{"formula": "MgZrGe2O7", "sg": "C2", "xc": "HSE06 hybrid DFT", "theoretical max. energy gap near EF [eV]": 6.053, "theoretical energy separation between the highest filled and lowest empty states [eV]": 6.053}